a single adsorbed Co atom on Co(0001) with N coadsorbed at 0.25 ML was studied in r2SCAN+rVV10 (remark: not checked against measurements; the added element's arrangement is assumed), where its hopping diffusion barrier in the easiest direction equals 0.985 eV.
An O atom (bonded to 4 Zn at 1.88 to 2.34 Å) in non-crystalline Ga-Zn oxide of metal composition Ga:Zn = 1:5 (defect-free, quenched sample 2) was studied in DFT (r2SCAN) (remark: such values missed their lab check; a learned potential made the glass; the sign means little, as η is near 1), where its quadrupole coupling C_Q of ¹⁷O equals 3.09 MHz and its field-gradient asymmetry η equals 0.98.
Within r2SCAN on HSE06 geometries, Co at the Ga position (Co(Ga)) in beta-Ga2O3 in C2/m (charge +1, spin 1/2, on the Ga site with 6 O at a mean 2.00 Å, about Cs symmetry) is found to have a net spin on all the Co atoms of 0.83 electrons, a net spin on all the Ga atoms of 0.00 electrons and a net spin on all the O atoms of 0.17 electrons.
Within optB88-vdW//r2SCAN+rVV10, the reaction [C3H8N]* + HfCp(NMe2)3 → NMe2* + [C3H8N]Hf(C5H5)(NMe2)2* (HfCp(NMe2)3 = (cyclopentadienyl)tris(dimethylamido)hafnium) at a full inhibitor layer of trimethylamine (bound by NMe3 → C3H8N* + ½ H2; 3.2 per nm²), less one molecule per cell, on bare Ru(0001) (1.57 nm² cell) (remark: not checked against measurements; an unconfirmed saddle) is found to have a transition-state energy (relative to the separated reactants) of 0.78 eV and an activation barrier (from the adsorbed state) of 1.97 eV.
gaseous Ir(CO)3(NO) (name: tricarbonyl(nitrosyl)iridium) was studied in ωB97M-V//ωB97X-D3(BJ) (remark: not checked against measurements; spin-contaminated), where its anion vertical detachment energy equals 2.48 eV.
Within DD-PBE0 on HSE06 geometries, the B–vacancy complex (B(Al)–V(Al)) in w-AlN (charge 0, spin 3/2, about C1 symmetry, nucleus: N with 3 Al at 1.85 Å, 3.42 Å from the atom with the most spin) is found to have an isotropic ¹⁴N hyperfine coupling a of 9.61 MHz, an axial ¹⁴N hyperfine coupling b (A∥ = a + 2b) of 7.31 MHz, a quadrupole coupling eQVzz/h of ¹⁴N of 2.95 MHz and a net spin on the atom (in its Voronoi cell) of 0.467 electrons.
Within rev-vdW-DF2//r2SCAN+rVV10, pyrrole adsorbed on diamond(100)-(2×1), with one H on each dimer atom (coverage 0.99 per nm², intact) (remark: not checked against measurements) is found to have an adsorption energy (negative if bound) of -0.32 eV.
Ti in place of one Ni atom 0.7 Å below the Ni-terminated δ-Ni2Si(100) surface (axes b < a < c) was studied in rev-vdW-DF2 (remark: this method missed its lab check on pure metals; the clean slab may be magnetic; a host atom moved far off its site), where its substitution energy (Ti taken from solid Ti, Ni returned to ferromagnetic solid Ni) equals 0.53 eV.
Within r2SCAN ΔSCF on r2SCAN+rVV10 geometries, an O atom (in C5H3F6O2; bonded to C, and to Si of the surface; accepting an H bond from O) of reacted hexafluoroacetylacetone (enol) (turned into C5H3F6O2 (with H from the slab, on Si)) on 2×1-reconstructed Si(100) slab with both atoms of every dimer singly H-terminated (coverage 0.85 per nm²) (remark: its lab check passed, but had no case like this; other products may be lower) is found to have a core-level O 1s binding energy (from the vacuum level of the adsorbate-free surface, calibrated to one measured line) of 537.05 eV.
A Ga atom (bonded to 4 O; 2.60 Å from the defect) at an O vacancy holding one H (charge +1; as H on metal; the missing O was bonded to 2 In and 1 Ga; nearest metals In at 1.9 Å, In at 2.1 Å, Ga at 2.6 Å, Ga at 3.1 Å and Ga at 3.3 Å) in amorphous In-Ga oxide (In:Ga = 2:1) was studied in DFT (r2SCAN) (remark: such values missed their lab check; a learned potential made the glass), where its quadrupole coupling C_Q of ⁷¹Ga equals -19.2 MHz and its field-gradient asymmetry η equals 0.12.
Within ωB97M-V//ωB97X-D3(BJ), gaseous GaMeBr (name: bromo(methyl)gallium) is found to have a Ga 4s share of the extra electron's orbital in the relaxed anion of 32 %, a Ga 4p share of the extra electron's orbital in the relaxed anion of 25 %, a C 2p share of the extra electron's orbital in the relaxed anion of 20 %, a Br 4p share of the extra electron's orbital in the relaxed anion of 10 %, a share of the extra electron's orbital in the relaxed anion that lies outside the free atoms' occupied shells of 6 % and a root-mean-square radius of the extra electron's orbital in the relaxed anion of 2.1 Å.
A Si atom (bonded to 2 H, and to Co and Si of the surface) of intact adsorbed SiH2 on bare CoSi2(111) slab whose topmost trilayer is Si–Co–Si (coverage 0.91 per nm²) was studied in RPBE ΔSCF on r2SCAN+rVV10 geometries (remark: its lab check passed, but had no case like this), where its core-level Si 2p3/2 binding energy (from the Fermi level, calibrated to one measured line) equals 99.32 eV and its core-level Si 2p3/2 binding-energy shift (relative to the substrate's own line) equals -0.18 eV.
Within transition-state theory with Eckart tunneling on PBE0-D3(BJ)//ωB97X-D3(BJ), the gas-phase reaction MoOF4 + HOSiH2OSiH2OH → MoO(OSiH2OSiH2OH)F3 + HF (second reactant: a molecular model of a pair of neighbouring silanols; surface modeled: silica) (remark: not checked against measurements; a proton relay through the neighboring OH wasn't searched, and can be far lower) is found to have a log10 of the rate constant in cm³ molecule⁻¹ s⁻¹ (100 °C, high-pressure limit) of -16.4, a log10 of the rate constant in cm³ molecule⁻¹ s⁻¹ (200 °C, high-pressure limit) of -16.3, a log10 of the rate constant in cm³ molecule⁻¹ s⁻¹ (300 °C, high-pressure limit) of -16.2 and a log10 of the rate constant in cm³ molecule⁻¹ s⁻¹ (400 °C, high-pressure limit) of -16.1.
Within hybrid DFT (HSE06), interstitial Cr in Pb2ZrTiO6 in R3m (remark: a lower state may be missing; less sure for a partly filled d or f shell; the host's gap is unsure; this method missed its lab check) is found to have a transition level above valence band (+4/+3) of 0.64 eV, a transition level below conduction band (+4/+3) of 3.29 eV, a transition level above valence band (+3/+2) of 1.94 eV and a transition level below conduction band (+3/+2) of 1.99 eV.
A Hf atom (bonded to 10 C and 2 Cl, and to O of the surface) of intact adsorbed HfCp2Cl2 on OH-terminated amorphous Al2O3 (7.2 OH nm⁻²) (coverage 0.90 per nm²) was studied in HSE06 ΔSCF on r2SCAN+rVV10 geometries (remark: not checked against measurements; one small patch, and a learned potential made the glass; the surface is metastable, as it has a lower form; less sure for a transition metal in a compound), where its core-level Hf 4f7/2 binding-energy shift (relative to Hf bonded to 2 Cl and 10 C in gaseous HfCp2Cl2) equals -0.51 eV.
Within transition-state theory on r2SCAN+rVV10, the reaction aniline → NHPh* + H* (by N-H scission, opening one of the surface's Si-O bonds) on a-SiO2 with a Si-CH3 coverage of 4.1 nm⁻² (1.45 nm² cell, gas at 10 Pa) (remark: this method missed its lab check on sticking probabilities; may include the release of crowding strain; one patch of a glass that a learned potential made; the saddle covers only part of the step; the slab may have a lower form) is found to have a Arrhenius activation energy of the reaction from the adsorbed state (250 °C) of 1.18 eV, a log10 of the prefactor of the reaction from the adsorbed state in s⁻¹ (250 °C) of 11.6, a log10 of the rate constant of the reaction from the adsorbed state in s⁻¹ (250 °C) of 0.2, a log10 of the reverse rate constant in s⁻¹ (250 °C) of 4.6 and a log10 of the forward rate per site in s⁻¹, ignoring the reverse reaction (250 °C) of -5.4.